Relaxed structures from a DFT study of these cases:
- triangular 10-atom Co islands on the (0001) surface of Co (P63/mmc); unreconstructed, one layer high on the crystal's own sites, 6×6 cell, one bounded by A steps (square microfacets) and one by B steps (triangular microfacets)
- a triangular 10-atom Co island on the (0001) surface of Co (P63/mmc); unreconstructed, one layer high on the crystal's own sites, 6×6 cell

They can include metastable forms, forms that only their symmetry keeps from distorting, and reference structures, such as a clean host or a free molecule. Many lattices were held, and may come from another functional.

A slab (154 Co atoms, net moment 254.1 μB), relaxed in PBEsol with the first 72 atoms held:
154
Lattice="14.7234 0 0 7.3617 12.7508 0 0 0 19.9" pbc="T T F"
Co 2.454 1.417 5.479
Co 4.908 1.417 5.479
Co 7.362 1.417 5.479
Co 9.816 1.417 5.479
Co 12.27 1.417 5.479
Co 14.723 1.417 5.479
Co 3.681 3.542 5.479
Co 6.135 3.542 5.479
Co 8.589 3.542 5.479
Co 11.043 3.542 5.479
Co 13.496 3.542 5.479
Co 15.95 3.542 5.479
Co 4.908 5.667 5.479
Co 7.362 5.667 5.479
Co 9.816 5.667 5.479
Co 12.27 5.667 5.479
Co 14.723 5.667 5.479
Co 17.177 5.667 5.479
Co 6.135 7.792 5.479
Co 8.589 7.792 5.479
Co 11.043 7.792 5.479
Co 13.496 7.792 5.479
Co 15.95 7.792 5.479
Co 18.404 7.792 5.479
Co 7.362 9.917 5.479
Co 9.816 9.917 5.479
Co 12.27 9.917 5.479
Co 14.723 9.917 5.479
Co 17.177 9.917 5.479
Co 19.631 9.917 5.479
Co 8.589 12.042 5.479
Co 11.043 12.042 5.479
Co 13.496 12.042 5.479
Co 15.95 12.042 5.479
Co 18.404 12.042 5.479
Co 20.858 12.042 5.479
Co 1.227 0.708 7.46
Co 3.681 0.708 7.46
Co 6.135 0.708 7.46
Co 8.589 0.708 7.46
Co 11.043 0.708 7.46
Co 13.496 0.708 7.46
Co 2.454 2.834 7.46
Co 4.908 2.834 7.46
Co 7.362 2.834 7.46
Co 9.816 2.834 7.46
Co 12.27 2.834 7.46
Co 14.723 2.834 7.46
Co 3.681 4.959 7.46
Co 6.135 4.959 7.46
Co 8.589 4.959 7.46
Co 11.043 4.959 7.46
Co 13.496 4.959 7.46
Co 15.95 4.959 7.46
Co 4.908 7.084 7.46
Co 7.362 7.084 7.46
Co 9.816 7.084 7.46
Co 12.27 7.084 7.46
Co 14.723 7.084 7.46
Co 17.177 7.084 7.46
Co 6.135 9.209 7.46
Co 8.589 9.209 7.46
Co 11.043 9.209 7.46
Co 13.496 9.209 7.46
Co 15.95 9.209 7.46
Co 18.404 9.209 7.46
Co 7.362 11.334 7.46
Co 9.816 11.334 7.46
Co 12.27 11.334 7.46
Co 14.723 11.334 7.46
Co 17.177 11.334 7.46
Co 19.631 11.334 7.46
Co 12.266 1.434 9.446
Co 14.727 1.434 9.446
Co 7.375 9.906 9.446
Co 19.618 9.906 9.446
Co 8.605 12.037 9.446
Co 18.388 12.037 9.446
Co 20.858 12.042 9.428
Co 2.473 1.428 9.477
Co 4.91 1.425 9.484
Co 7.36 1.425 9.484
Co 9.796 1.428 9.477
Co 3.689 3.54 9.484
Co 6.135 3.542 9.501
Co 8.581 3.54 9.484
Co 11.04 3.536 9.475
Co 13.496 3.536 9.482
Co 15.953 3.536 9.475
Co 4.914 5.661 9.484
Co 7.356 5.661 9.484
Co 9.812 5.665 9.481
Co 12.269 5.666 9.483
Co 14.724 5.666 9.483
Co 17.181 5.665 9.481
Co 6.135 7.77 9.477
Co 8.583 7.793 9.475
Co 11.041 7.792 9.483
Co 13.496 7.792 9.483
Co 15.952 7.792 9.483
Co 18.41 7.793 9.475
Co 9.81 9.92 9.482
Co 12.269 9.919 9.483
Co 14.724 9.919 9.483
Co 17.183 9.92 9.482
Co 11.039 12.047 9.475
Co 13.496 12.047 9.481
Co 15.954 12.047 9.475
Co 1.223 0.706 11.375
Co 3.711 0.678 11.449
Co 6.135 0.706 11.402
Co 8.559 0.678 11.449
Co 11.047 0.706 11.375
Co 13.496 0.713 11.391
Co 4.901 2.83 11.428
Co 7.369 2.83 11.428
Co 2.443 2.875 11.449
Co 9.827 2.875 11.449
Co 3.679 4.96 11.402
Co 6.135 4.967 11.428
Co 8.59 4.96 11.402
Co 11.044 4.967 11.4
Co 13.496 4.964 11.404
Co 15.949 4.967 11.4
Co 4.867 7.073 11.449
Co 7.403 7.073 11.449
Co 9.823 7.081 11.4
Co 12.272 7.085 11.4
Co 14.721 7.085 11.4
Co 17.17 7.081 11.4
Co 6.135 9.214 11.375
Co 11.047 9.206 11.404
Co 13.496 9.206 11.4
Co 15.946 9.206 11.404
Co 7.365 11.332 11.391
Co 12.276 11.329 11.4
Co 14.717 11.329 11.4
Co 19.628 11.332 11.391
Co 12.268 2.87 11.463
Co 14.725 2.87 11.463
Co 8.62 9.189 11.463
Co 18.373 9.189 11.463
Co 9.848 11.317 11.463
Co 17.145 11.317 11.463
Co 2.42 1.397 13.208
Co 9.85 1.397 13.208
Co 6.135 7.832 13.208
Co 12.275 1.365 13.281
Co 14.718 1.365 13.281
Co 7.319 9.948 13.281
Co 19.674 9.948 13.281
Co 20.858 12.042 13.293
Co 8.541 12.064 13.281
Co 18.452 12.064 13.281

A slab (154 Co atoms, net moment 253.5 μB), relaxed in PBEsol with the first 72 atoms held:
154
Lattice="14.7234 0 0 7.3617 12.7508 0 0 0 19.9" pbc="T T F"
Co 2.454 1.417 5.479
Co 4.908 1.417 5.479
Co 7.362 1.417 5.479
Co 9.816 1.417 5.479
Co 12.27 1.417 5.479
Co 14.723 1.417 5.479
Co 3.681 3.542 5.479
Co 6.135 3.542 5.479
Co 8.589 3.542 5.479
Co 11.043 3.542 5.479
Co 13.496 3.542 5.479
Co 15.95 3.542 5.479
Co 4.908 5.667 5.479
Co 7.362 5.667 5.479
Co 9.816 5.667 5.479
Co 12.27 5.667 5.479
Co 14.723 5.667 5.479
Co 17.177 5.667 5.479
Co 6.135 7.792 5.479
Co 8.589 7.792 5.479
Co 11.043 7.792 5.479
Co 13.496 7.792 5.479
Co 15.95 7.792 5.479
Co 18.404 7.792 5.479
Co 7.362 9.917 5.479
Co 9.816 9.917 5.479
Co 12.27 9.917 5.479
Co 14.723 9.917 5.479
Co 17.177 9.917 5.479
Co 19.631 9.917 5.479
Co 8.589 12.042 5.479
Co 11.043 12.042 5.479
Co 13.496 12.042 5.479
Co 15.95 12.042 5.479
Co 18.404 12.042 5.479
Co 20.858 12.042 5.479
Co 1.227 0.708 7.46
Co 3.681 0.708 7.46
Co 6.135 0.708 7.46
Co 8.589 0.708 7.46
Co 11.043 0.708 7.46
Co 13.496 0.708 7.46
Co 2.454 2.834 7.46
Co 4.908 2.834 7.46
Co 7.362 2.834 7.46
Co 9.816 2.834 7.46
Co 12.27 2.834 7.46
Co 14.723 2.834 7.46
Co 3.681 4.959 7.46
Co 6.135 4.959 7.46
Co 8.589 4.959 7.46
Co 11.043 4.959 7.46
Co 13.496 4.959 7.46
Co 15.95 4.959 7.46
Co 4.908 7.084 7.46
Co 7.362 7.084 7.46
Co 9.816 7.084 7.46
Co 12.27 7.084 7.46
Co 14.723 7.084 7.46
Co 17.177 7.084 7.46
Co 6.135 9.209 7.46
Co 8.589 9.209 7.46
Co 11.043 9.209 7.46
Co 13.496 9.209 7.46
Co 15.95 9.209 7.46
Co 18.404 9.209 7.46
Co 7.362 11.334 7.46
Co 9.816 11.334 7.46
Co 12.27 11.334 7.46
Co 14.723 11.334 7.46
Co 17.177 11.334 7.46
Co 19.631 11.334 7.46
Co 6.135 3.542 9.417
Co 2.459 1.42 9.48
Co 4.908 1.408 9.451
Co 7.362 1.408 9.451
Co 9.811 1.42 9.48
Co 12.268 1.423 9.478
Co 14.725 1.423 9.478
Co 3.673 3.546 9.451
Co 8.597 3.546 9.451
Co 11.052 3.548 9.469
Co 13.496 3.542 9.498
Co 15.941 3.548 9.469
Co 4.9 5.672 9.451
Co 7.369 5.672 9.451
Co 9.826 5.673 9.47
Co 12.272 5.669 9.49
Co 14.721 5.669 9.49
Co 17.167 5.673 9.47
Co 6.135 7.787 9.48
Co 8.599 7.798 9.469
Co 11.045 7.793 9.49
Co 13.496 7.792 9.484
Co 15.948 7.793 9.49
Co 18.394 7.798 9.469
Co 7.367 9.913 9.478
Co 9.816 9.917 9.498
Co 12.27 9.915 9.49
Co 14.723 9.915 9.49
Co 17.177 9.917 9.498
Co 19.626 9.913 9.478
Co 8.595 12.04 9.478
Co 11.043 12.031 9.469
Co 13.496 12.031 9.47
Co 15.95 12.031 9.469
Co 18.398 12.04 9.478
Co 20.858 12.042 9.483
Co 1.197 0.691 11.418
Co 3.684 0.66 11.445
Co 6.135 0.672 11.436
Co 8.585 0.66 11.445
Co 11.073 0.691 11.418
Co 13.496 0.707 11.402
Co 4.911 2.836 11.401
Co 7.358 2.836 11.401
Co 12.269 2.826 11.415
Co 14.724 2.826 11.415
Co 2.414 2.861 11.445
Co 9.856 2.861 11.445
Co 3.649 4.977 11.436
Co 6.135 4.955 11.401
Co 8.62 4.977 11.436
Co 11.046 4.965 11.409
Co 13.496 4.958 11.406
Co 15.947 4.965 11.409
Co 4.864 7.105 11.445
Co 7.405 7.105 11.445
Co 9.822 7.084 11.409
Co 12.274 7.086 11.405
Co 14.719 7.086 11.405
Co 17.17 7.084 11.409
Co 6.135 9.244 11.418
Co 8.582 9.212 11.415
Co 11.042 9.209 11.406
Co 13.496 9.204 11.405
Co 15.951 9.209 11.406
Co 18.411 9.212 11.415
Co 7.36 11.335 11.402
Co 9.809 11.338 11.415
Co 12.273 11.328 11.409
Co 14.72 11.328 11.409
Co 17.184 11.338 11.415
Co 19.633 11.335 11.402
Co 2.517 1.453 13.216
Co 9.753 1.453 13.216
Co 6.135 7.72 13.216
Co 4.919 1.473 13.288
Co 7.351 1.473 13.288
Co 3.735 3.523 13.288
Co 6.135 3.542 13.341
Co 8.534 3.523 13.288
Co 4.951 5.629 13.288
Co 7.319 5.629 13.288
